Simulation summary

When cubic SrHfO3 (space group Pm-3m) is calculated with MACE-MPA-0 (machine-learned potential), the energy relative to the P4/mbm structure is 21.72 meV/atom.